DFT results

* rhombohedral C3Ca3CoN3 [No. 167]: HSE06 calculated band gap 0.58 eV
* ThCo2B2 [I4/mmm]: PBEsol resistivity at 300 K of a square wire 8 nm wide 12.6 μΩ cm